- Mn3Pt2Ni5 (space group No. 47), (110) facet, 8.4 Å slab: DFT-PBEsol work function Φ 5.01 eV
- BaPb3O4 (space group Pm): WC (remark: doubtful: it includes the strain energy of another functional's geometry) ΔE_f -1.51 eV per atom
- LiSrZnF6 (space group No. 149): PET-MAD-S 1.6 (machine-learned potential) Hill-averaged shear modulus G_H 25.90 GPa, modulus of elasticity (Hill average) 67.49 GPa, c11 88.57 GPa, c12 40.69 GPa, c13 40.76 GPa, c33 91.96 GPa
- Cs3Bi2Cl9 (space group No. 150), (10-11) facet, 10.8 Å slab: MS0 ionization potential 6.44 eV
- CaCu2Ge (space group P63/mmc), (10-10) surface, 3.6 Å film: DFT (LDA) work function Φ 3.66 eV
- MoPd6Zn (space group No. 123), neutral zinc-on-palladium antisite defect (Zn_Pd) (next to 4 Mo and 8 Pd), calculated in a cell of 32 atoms: SG4 mean density of states in a window of roughly ±0.4 eV centred on E_F 0.622 states/eV per atom
- CsRbK2Ca4Sb4 (space group No. 107): DFT-HSE06 hole effective mass (harmonic mean over directions) 2.119 m0, RbKCa2Sb2–CsKCa2Sb2 mixing energy (P4mm endmembers as reference) 0.303 meV/atom
- Sr4Bi2O (space group P21/m), neutral Bi interstitial, 28-atom cell: r²SCAN+D3(BJ)-ATM net spin magnetisation per cell 1 μB, maximum spin magnetic moment on a single atom 0.204 μB
- In4Al2AsSb5 (space group No. 5): DFT-r2SCAN ΔE_f -0.28 eV per atom
- BaSn2Ge2 (space group No. 139), (100) facet, 7.4 Å slab: HSEsol (remark: doubtful: it includes the strain energy of another functional's geometry) surface energy γ 0.42 J/m²
- MgZr2Pt (space group P4mm), (110) surface, 9.4 Å film: r²SCAN+SOC mean density of states in a window of roughly ±0.2 eV centred on E_F 0.781 states/eV per atom
- Mg6ZnAl (space group No. 156): mTASK mean density of states in a window of roughly ±0.4 eV centred on E_F 0.305 states/eV per atom
- Sn2SiGeTe6 (space group No. 157): rMS-RPBEl (remark: doubtful: it includes the strain energy of another functional's geometry) SnSiTe3–SnGeTe3 mixing energy (P-31m endmembers as reference) 1.788 meV/atom
- Ba2AuInO4 (space group No. 123), cadmium on the indium site (Cd_In), substituted fraction x = 1/4: DFT-r2SCAN cell length a 4.155 Å, lattice parameter c 8.611 Å, mean dopant–neighbour distance over the 6 closest atoms 2.210 Å, volumetric strain based on volume per atom 0.713 %
- IrPt3 (space group No. 129), (100) facet, 4.1 Å slab: DFT-PBEsol mean density of states in a window of roughly ±0.2 eV centred on E_F 2.200 states/eV per atom
- Ca2RhIn3 (space group No. 194), neutral calcium vacancy (V_Ca), calculated in a cell of 36 atoms: DFT (LDA) mean density of states in a window of roughly ±0.4 eV centred on E_F 0.554 states/eV per atom
- CdZn5SeTe5 (space group No. 156), neutral interstitial oxygen (O_i), 48-atom supercell, elemental reference states: DFT-r2SCAN formation energy E_f -0.32 eV
- Sc3Ga3Al2N8 (space group No. 35): DD-r²SCANH computed widest gap in the density of states around E_F 4.193 eV, computed energy of the lowest unoccupied state relative to the highest occupied state 4.193 eV
- BaAg2GaGe (space group No. 129), (100) facet, 9.1 Å slab: r²SCAN+SOC work function Φ 3.55 eV
- Ca2SnS4 (space group No. 40), neutral interstitial sulfur (S_i), 28-atom supercell, elemental reference states: DFT-HSE06 formation energy E_f 0.78 eV
- TaNb7As3P5 (space group C2), neutral As vacancy (next to 6 Nb), 32-atom cell, from the pure elements: DFT-HSE06 (remark: doubtful: it includes the strain energy of another functional's geometry) formation energy E_f 4.38 eV
- LaPtRhGe2 (space group No. 129): WC mean density of states in a window of roughly ±0.2 eV centred on E_F 0.472 states/eV per atom
- PuRh3 (space group No. 221): MACE-MPA-0 (machine-learned potential) ΔE_f -0.47 eV per atom [experiment: formation enthalpy -198 kJ/mol (298 K, Knudsen effusion mass spectrometry)]
- monoclinic VTe2 (space group C2/m): rMS-RPBEl net magnetization 0.45 μB/atom